DFT results

Compound & Symmetry & Case & Theory & Computed band gap E_g [eV] & expt. \\
\hline
GaBNP & P3m1, No. 156 & external pressure of 4 GPa & DFT-r2SCAN & 0.84 & - \\
Cu2SiO3 & Cmc21, No. 36 & - & HISS & 3.70 & - \\
Ga5NPAs3 & Cm, No. 8 & - & GW (G0W0 from HSE06) & 1.01 & - \\
keutschite (AgCu2AsS4) & - & - & HISS+SOC & 1.71 & - \\
Lu2S2Te & Immm, No. 71 & - & LAK & 2.20 & - \\
Sn2TiS2Se4 & P-3m1, No. 164 & (0001) in-plane biaxial strain of +3%, no out-of-plane cell relaxation & TPSS & 0.27 & - \\
ordered Ga0.5Al0.5N & R3m, No. 160 & external pressure of 4 GPa & DFT-HSE06 & 4.23 & - \\
Ag2ZnSiO4 & Pc, No. 7 & biaxial ε_∥ = +1.5%, (001) plane & DFT-HSE06 & 2.24 & - \\
Ba2NiGe & Cm & - & BEEF-vdW & 0.00 & - \\
Ta2W3Ru2 & R-3m, No. 166 & - & HISS & 0.00 & - \\
NaBaSeF & P4/nmm & on the lattice of NaBaTeF & DFT-HSE06 & 3.17 & - \\
AlAs (aluminum arsenide) & - & - & RS-DDH & 2.12 & band gap = 2.16 eV (approximate) \\
Al2BP3 & I-4m2 & - & r²SCANh & 1.71 & - \\
tetrarooseveltite (bismuth arsenate) & - & - & r²SCAN+rVV10 & 3.55 & - \\
BaSrCu3O5 & Amm2, No. 38 & (001) in-plane biaxial strain of -3%, no out-of-plane cell relaxation & AM05 & 0.00 & - \\
Mn2OsAl3 & P4/mmm, No. 123 & - & DFT-HSE06 & 0.00 & - \\